Simulation summary

TiVN2 in P4/mmm, dilute Rh solute / r²SCAN (remark: it replaces V; with a chemical potential of -1.68 eV for the replaced atom) / solution energy relative to the elemental solute 2.60 eV
ZrCoP in Pnma, migration of the Co interstitial, path: the easiest that leads in all three directions / r²SCAN on a learned potential's paths / Em (3D) 1.70 eV
Sc2WO6 in P42/mnm, point defect Mn_Sc / r²SCAN with HSE06 band edges (remark: further charges may be stable) / emission FWHM at 300 K for electron capture in charge state +1 0.63 eV
NaErO2 in C2/c, point defect Cl_O, 8f site at (0.21, 0.44, 0.21), most favorable growth conditions for the defect / r²SCAN with HSE06 band edges (remark: further charges may be stable) / energy of formation for net charge +1 with the electron chemical potential at the VBM -1.68 eV / energy of formation for net charge 0 with the electron chemical potential at the VBM 3.57 eV / energy of formation for net charge -1 with the electron chemical potential at the VBM 10.06 eV / energy of formation for net charge -2 with the electron chemical potential at the VBM 16.31 eV